Calculated properties

ZrVSbO7 [P42/mmc] by r2SCAN+rVV10 => mass per unit volume 4.68 g/cm^3, E_compound − E_competing phases 270 meV atom⁻¹, cohesive energy of the solid 5.64 eV/atom
ZrZnN [Pmma] by r2SCAN => calculated energy gap 0.00 eV
Zn5La4P [P-3m1] by r2SCAN => magnetic moment per atom 0.00 μB per atom
RhMn2Ti [P4/mmm] by r2SCAN => mass per unit volume 7.58 g/cm^3, E_compound − E_competing phases 23 meV atom⁻¹, cohesive energy of the solid 4.58 eV/atom, electronic density of states at the Fermi level N(EF) 0.39 per eV per atom
ZrGe7 [P2/c] by r2SCAN => calculated energy gap 0.00 eV
B5C2 [Cc] by r2SCAN => bulk modulus 257 GPa
BiIn2Na [Pmma] by r2SCAN+rVV10 => calculated energy gap 0.00 eV
CaNiO2 [Pmmn] by r2SCAN+U => bulk modulus 134 GPa
Ga3CuO5 [P6_3/mmc] by r2SCAN => magnetic moment per atom 0.00 μB per atom
Sn2Nb2Zr3Si [Fmm2] by the RPA on formation and cohesion (on r2SCAN's orbitals) (remark: from hcp Zr and white Sn) => E_f (RPA) -0.63 eV/atom
Mn2TeCl2 [Ibam], (121) surface by r2SCAN+rVV10 (remark: perhaps lowered by a distortion) => surface energy σ 0.33 J/m^2
BiCo5Ti [P3] by r2SCAN => E_form -0.06 eV/atom